## interstitial H atom in the vicinity of the a-HfO2/a-In2O3 interface, 3.0 Å into the amorphous HfO2 from interface 2, bonded to 1 O at charge +1, bonded to 3 Hf at charge -1
HISS results
remark: one site in one model; one charge is only metastable; not converged with the cell's size; the same calculation in HSE06 missed its lab check
defect level (+1/-1) above EV of a-In2O3: 3.89 eV